First-principles data

Q: What does r2SCAN meta-GGA give for the (010) surface of ZnSnAsP (space group Cc) (8.1 Å film)?
A: The electron affinity is 4.42 eV.

Q: What does DFT (PBE) give for Sc2InAlN4 (space group Cm)?
A: The calculated widest gap near the Fermi level is 1.328 eV and the calculated gap between filled and empty levels is 1.328 eV.